Simulation summary

| Compound | Space group | Case | Method | Remark | Result |
|---|---|---|---|---|---|
| SiO* + * → O* + Si* on Ir(111), with * a surface site | - | - | rev-vdW-DF2 | this method missed its lab check | activation barrier from the adsorbed reactant 1.31 eV; energy of the transition state relative to the gas-phase reactant -1.64 eV |
| bare W(110) | - | C atom (in C8H10O2Ru; bonded to 2 H, C and Ru; one of 2 alike) of reacted tricarbonyl(2,3-dimethylbutadiene)ruthenium (split into C8H10O2Ru (on W) and CO (on W)), coverage 0.88 per nm² | RPBE ΔSCF on r2SCAN+rVV10 geometries | its lab check passed, but had no case like this; other products may be lower; a charge-transfer final state, so the main line may lie higher | core-level C 1s binding energy (from the Fermi level, calibrated to one measured line) 283.77 eV |
| c-Si | - | Cu interstitial migration, path: the lowest for long-range travel, charge +1 | DFT-r2SCAN | this method missed its lab check | migration barrier at a hydrostatic volume change of -1.5% 0.097 eV; migration barrier at a hydrostatic volume change of +1.5% 0.027 eV; migration barrier at -2% biaxial strain in the (001) plane in the most favourable orientation 0.128 eV; migration barrier at +2% biaxial strain in the (001) plane in the most favourable orientation 0.012 eV; migration barrier at -1% strain under uniaxial stress along [110] in the most favourable orientation 0.075 eV; migration barrier at +1% strain under uniaxial stress along [110] in the most favourable orientation 0.048 eV |
| amorphous TiO2 with 4.1 OH per nm² | - | reaction O-H* + Hf(NMe2)4 → O-Hf(NMe2)3* + HNMe2 (Hf(NMe2)4 = tetrakis(dimethylamido)hafnium) at a full inhibitor layer of trimethoxy(propyl)silane (bound by Si(nPr)(OMe)3 + H* → SiC5H13O2* + CH4O; 2.0 per nm²), 1.46 nm² cell, gas at 10 Pa | transition-state theory on rev-vdW-DF2//r2SCAN+rVV10 | not checked against measurements; from a constrained structure, not a true saddle; one patch of a glass that a learned potential made; other bonds change too; the top may be a constrained point on the way into the layer; with estimated vibrations | Arrhenius activation energy of the reaction from the adsorbed state (250 °C) 0.70 eV; log10 of the rate constant of the reaction from the adsorbed state in s⁻¹ (250 °C) 2.5; log10 of the reverse rate constant in s⁻¹ (250 °C) 1.3; log10 of the reaction probability per collision (250 °C) -9.9 |
| amorphous In-Ga-Zn-O (In:Ga:Zn = 4:2:3) | - | In atom (bonded to 5 O; 3.95 Å from the defect) at an O vacancy (charge +2; the missing O was bonded to 2 In, 1 Ga and 1 Zn; nearest metals In at 2.0 Å, Zn at 2.3 Å, Ga at 2.3 Å, In at 2.7 Å and In at 3.4 Å) | HSE06 on r2SCAN geometries | such values missed their lab check, which had only other elements; a learned potential made the glass; the structure isn't a minimum in HSE06 | quadrupole coupling C_Q of ¹¹⁵In 207 MHz |
| a free-standing (010) film of 12 cation layers cut from monoclinic (P21/c) HfO2 | - | bare | one-shot HSE06 on r2SCAN+rVV10 orbitals and geometries | not checked against measurements; the k-mesh can miss a band edge | electron affinity (from the bulk band edge, mean of both faces) 3.23 eV |
| Sb substituting for Cu at the Σ5 (210)[001] symmetric tilt grain boundary in fcc Cu | - | one Sb atom per 0.14 nm² of boundary, pulled along its normal at 0 K with the lateral lattice held, 30-site bicrystal 3.6 Å across at its narrowest with boundaries 12 Å apart | DFT-r2SCAN | - | mean lateral stress (at the highest normal stress, tension positive) 8.9 GPa; shear stress on the boundary plane (at the highest normal stress) 0.0 GPa |
| bare Ru(0001) | - | reaction Ru(EtCp)(NC4H4) → Ru(EtCp)* + NC4H4* (Ru(EtCp)(NC4H4) = (ethylcyclopentadienyl)(pyrrolyl)ruthenium) at a full inhibitor layer of (dimethylamino)trimethylsilane (bound by SiMe3(NMe2) → SiC5H14N* + ½ H2; 1.9 per nm²), less one molecule per cell,, 1.57 nm² cell, gas at 10 Pa | transition-state theory on rev-vdW-DF2//r2SCAN+rVV10 | not checked against measurements; from a constrained structure, not a true saddle; with estimated vibrations | Arrhenius activation energy of the reaction from the adsorbed state (250 °C) 0.98 eV; log10 of the rate constant of the reaction from the adsorbed state in s⁻¹ (250 °C) 3.7; log10 of the reverse rate constant in s⁻¹ (250 °C) 4.0; log10 of the forward rate per site in s⁻¹, ignoring the reverse reaction (250 °C) 3.6 |
| pristine Mo(110) | - | MoO2Cl2 adsorbed on a full inhibitor layer of HCOOH (bound by HCOOH → CHO2* + ½ H2; 7.2 per nm²), less one molecule per cell,, 1.54 nm² of surface per supercell | r2SCAN+rVV10 | not checked against measurements | molecular adsorption energy (negative if bound) -2.23 eV |
| InGaZnO₄ | No. 10 | Li_{Zn}, chemically ordered cations, lowest-energy relaxed structure in each charge state | DFT-HSE06 | not checked against measurements | relaxation volume (charge +1, Fermi level at the valence band top) 2.8 Å³; relaxation volume (charge +1, Fermi level at the conduction band bottom) 6.5 Å³ |
| Si substituting for Al at the coincidence interface of RuAl(110) with N-terminated TiN(111) | - | most stable site, one solute atom per 1.64 nm², matched at 13:21 surface cells, rotated by 11.3°, TiN strained by 1.7% and -1.2% | DFT-r2SCAN | an idealized interface, with no sites tried inside the TiN | shortest Si-Ru distance from the solute 2.44 Å; shortest Si-Al distance from the solute 2.91 Å; Bader charge of the Si solute 0.59 e; Voronoi volume of the Si solute 12.6 Å³ |
| monoclinic As₂Se₃ | - | Hf_{As}, occupying 4e with 3 Se neighbours at an average 2.42 Å | r2SCAN+rVV10 | the spin is unsure | local moment on the Hf atom (charge -2, in its PAW sphere) 0.00 μB |
| wurtzite CdSe | - | Niᵢ | DFT-HSE06 | a lower state may be missing; spin-orbit coupling matters here, and is left out; less sure for a partly filled d or f shell; a charge may not be stable; this method missed its lab check | transition level above valence band (+2/+1) 0.16 eV; transition level below conduction band (+2/+1) 1.42 eV |
| (101̄0) surface of fluorinated wurtzite-type ZnO, 11.9 F atoms/nm² | - | ligand transfer F* + AlCl2(CH3) → Cl* + AlFCl(CH3), which hands Cl to a top Zn atom (originally bonded to 4 F and 1 O), periodic surface cell, 1.34 nm² in area | transition-state theory on HSE06-D3(BJ)//r2SCAN+rVV10 | r2SCAN+rVV10 missed its lab check on barriers; a higher saddle may lie on the way; a lower path may exist; the products lie above the transition state; the surface is metastable, as it has a lower form | log10 of the rate constant of crossing the barrier in s⁻¹ (from the adsorbed state, 150 °C) 11.4; log10 of the rate constant of crossing the barrier in s⁻¹ (from the adsorbed state, 250 °C) 11.6; log10 of the rate constant of crossing the barrier in s⁻¹ (from the adsorbed state, 350 °C) 11.7 |
| hydroxylated α-Al₂O₃(0001) slab carrying 15.3 bridging OH groups per square nanometer of surface | - | C atom (in C4H10Ga; bonded to 2 H, C and Ga; one of 2 alike) of the adsorbed product of the step O-H* + GaEt3 → O-GaEt2* + C2H6, surface coverage 0.73 nm⁻² | HSE06 ΔSCF on r2SCAN+rVV10 geometries | not checked against measurements; the product may have lower forms | core-level C 1s binding-energy shift (relative to C bonded to 2 H, C and Ga in gaseous GaEt3) -1.85 eV |
| amorphous SiO2 with 4.1 OH per nm² | - | reaction O-H* + Ru(cymene)(chd) → O-Ru(chd)(cymene·H)* (Ru(cymene)(chd) = (1,3-cyclohexadiene)(p-cymene)ruthenium), 1.45 nm² cell, gas at 10 Pa | transition-state theory on HSE06-D3(BJ)//r2SCAN+rVV10 | r2SCAN+rVV10 missed its lab check on sticking probabilities; a lower path may exist; one patch of a glass that a learned potential made; the adsorbed and transition states count from slightly different forms of the surface; the reference surface relaxed to a lower form; the slab has a lower form; with estimated vibrations | log10 of the rate constant of the reaction from the adsorbed state in s⁻¹ (250 °C) -2.7 |